BaAu$_{2}$P$_{4}$ [Fddd, #70] / HSE06 / calculated smallest direct gap: 1.08 eV
Co$_{2}$Te$_{3}$S$_{15}$ [R3, #146] / PBE / calculated smallest direct gap: 1.17 eV
LiMn$_{2}$AsO$_{6}$ [R3, #146] / r2SCAN+U / calculated smallest direct gap: 1.62 eV
AlThF7 [P21] / HSE06 / calculated smallest direct gap: 9.38 eV